Calculated properties

Crystal, Symmetry, Case, Method, Result
ScGe2SbTe5, "P3m1, no. 156", -, rev-vdW-DF2, lattice constant a 4.215 Å; lattice constant c 17.06 Å; density 6.010 g/cm³; mean distance to the nearest neighbour 2.932 Å; shortest distance from Sb to its first shell of neighbours 2.975 Å; longest distance from Sb to its first shell of neighbours 3.261 Å
ordered In2S1.5Se1.5, "R32, no. 155", -, GGA-PBE, lattice constant a 6.836 Å; lattice constant c 18.40 Å; density 5.301 g/cm³; mean distance to the nearest neighbour 2.664 Å; shortest distance from Se to its first shell of neighbours 2.699 Å; longest distance from Se to its first shell of neighbours 2.855 Å
Al2ScInN4, "P2/m, no. 10", under uniaxial strain of +2.4% in the [001] direction, r²SCAN, lattice constant a 5.285 Å; lattice constant b 3.039 Å; lattice constant c 5.461 Å; density 5.448 g/cm³; mean distance to the nearest neighbour 2.121 Å; shortest distance from Al to its first shell of neighbours 2.058 Å
PdNi3, "P4/mmm, no. 123", -, GGA-PBE, lattice constant a 2.618 Å; lattice constant c 14.13 Å; density 9.684 g/cm³; mean distance to the nearest neighbour 2.526 Å; shortest distance from Ni to its first shell of neighbours 2.468 Å; longest distance from Ni to its first shell of neighbours 2.652 Å